First-principles data

crystal, case, theory, remark, doping-induced valence band edge shift (aligned at the host cores) [eV], valence-band-edge spectral weight after doping [%], atom-projected weight of Hg at the valence band edge E_V [%], "conduction-band shift ΔE_c relative to the undoped crystal, aligned at the host cores [eV]", unfolded spectral weight of the conduction band minimum [%], Hg character at the bottom of the conduction band [%]
mercury-doped InSb (F-43m) with a dopant concentration of 4.5×10²⁰ atoms/cm³ (3.12% of the indium replaced), "periodic array of neutral dopants, at the undoped r2SCAN+rVV10 lattice, no spin-orbit coupling", TASK on r2SCAN geometries, not checked against measurements, 0.093, 97, 2.0, 0.028, 100, 1.6